Calculated properties

MgVO₃ (Cmcm, orthorhombic) | GGA-PBEsol | ΘD (elastic) 477.9 K
GaAlP₂ (Pmm2, orthorhombic) | PET-OMAD-S (machine-learned potential) | ΘD (elastic) 444.9 K
ZrZn₅ (Cmmm, orthorhombic) | GGA-PBEsol | ΘD (elastic) 357.6 K
Ca5SSe4 (Immm) | GGA-PBEsol | ΘD (elastic) 354.0 K | directionally averaged hole effective mass (harmonic mean) 0.396 m0
Cd₅HgS₄Se₂ (P3m1, trigonal) | GGA-PBEsol | ΘD (elastic) 192.8 K
CaMgZnWO₆ (R3, rhombohedral) | PET-OMAD-S (machine-learned potential) | ΘD (elastic) 435.8 K
Zn₂BiSbO₆ (R3̄, rhombohedral) | PBEsol+U+D3(BJ) | ΘD (elastic) 396.1 K
InGaAlSb₃ (Cmc2₁, orthorhombic) | PET-MAD-S 1.6 (machine-learned potential) | ΘD (elastic) 233.4 K
Ti₃HfC₂N₂ (Cmmm, orthorhombic) | GGA-PBEsol | ΘD (elastic) 786.8 K
In₄BP₂As₃ (R3m, rhombohedral) | GGA-PBEsol | ΘD (elastic) 268.1 K
Sc₃Co₆In₂Ga (C2/m, monoclinic) | GGA-PBEsol | ΘD (elastic) 417.8 K
Ta2Ru (I4/mmm) | GGA-PBEsol | ΘD (elastic) 296.7 K
RbNaSe (P4/nmm, tetragonal) | GGA-PBEsol | ΘD (elastic) 192.3 K
Tl₂AlH₅ (P4/mmm, tetragonal) | HSE | ΘD (elastic) 189.3 K
NaAgCaPbCl₆ (R3, rhombohedral) | GGA-PBEsol | ΘD (elastic) 160.9 K
InBiSb₂O₆ (Pc, monoclinic) | SevenNet-l3i5 (machine-learned potential) | ΘD (elastic) 201.3 K